DFT results

Crystal & Case & Method & Remark & Result \\
\hline
Ia-3 phase of In2O3 in which silicon substitutes for 6.25% of the indium atoms (1.9×10²¹ dopants per cm³) & neutral dopant in a periodic supercell, site coordinated by 6 O, undoped r2SCAN lattice parameters, site symmetry -3, without SOC & r2SCAN meta-GGA & not checked against measurements; another form is close in energy, and other methods may prefer it & EF relative to the CB edge (undoped host, rigid bands, equal number of added electrons) 1.691 eV; Fermi-level density of states N(EF) for the same number of electrons in rigid host bands 2.4e+21 per eV per cm³ \\
GaAs (F-43m) at a substitutional Sn doping level of 6.9×10²⁰ cm⁻³ (Ga-site dopant fraction x = 3.12%) & neutral dopants in a periodic supercell, undoped r2SCAN lattice parameters, without SOC & r2SCAN meta-GGA & not checked against measurements; the sampled k-points may miss some valleys & Fermi level position above the CBM (pristine host, same electron density, compensating jellium) 0.744 eV \\